DFT results

compound  space group  method  lowest optical phonon at the zone centre (negative if imaginary) [cm⁻¹]
Al₄AuNiSr₂  Amm2, orthorhombic  MACE-MPA-0 (machine-learned potential)  71.11
Co6NbSi4  P-6m2  PET-OMat-S (machine-learned potential)  109.7
Cs₃ErO₈V₂  P3̄m1, trigonal  PET-OMat-S (machine-learned potential)  10.81
Ag₄MgTi  Cmmm, orthorhombic  PBEsol  18.11